Computed values

When a sheet of BiSb3Se3Te3 (+1.2% biaxial strain in its plane) is calculated with PBEsol (remark: doubtful), the electron affinity is 4.6 eV. When a sheet of GaSe (-1% uniaxial strain along a shortest lattice vector) is calculated with r2SCAN, the electron affinity is 3.5 eV.